1. 5-fold site on the ScF₃(100) surface, top Sc atom (originally bonded to 5 F) carrying 1 TMEDA (TMEDA = tetramethylethylenediamine), 1.62 nm² cell: r2SCAN+rVV10 Bader net atomic charge (NAC) of Sc 2.25 e, overall QTAIM (Bader) charge of the ligands 0.20 e, outward displacement of the Sc atom 0.15 angstrom, shortest bond distance from the Sc atom to the surface 2.00 angstrom, no. of Sc-surface bonds left 5